According to hybrid DFT (HSE06), a two-dimensional crystal of CaPb$_{2}$Br$_{6}$ has a unit cell dimension a of 4.403 angstrom, a unit-cell parameter b of 23.05 angstrom and a thickness t measured between outermost atomic centres of 3.290 angstrom. According to hybrid DFT (HSE06), a (11-20) thin film of Ga$_{4}$AlN$_{2}$P$_{3}$ (approximately 7 Å thick, indexed in the ordered unit cell, with Sb on the outermost P sites) has an E$_{vac}$ − E$_{CBM}$ of 3.6 eV. At the SOGGA level, Sb substituting for Mg in Mg2Cd3STe4 (space group Cm) (1 in 6) (remark: doubtful) shows a calculated largest spacing between adjacent energy levels near the Fermi level of 0.580 eV. At the DFT (LDA) level, HfNiSi$_{3}$ (space group Cmmm) (remark: doubtful: it includes the strain energy of another functional's geometry) shows a formation energy from the elements of -0.6 eV/atom.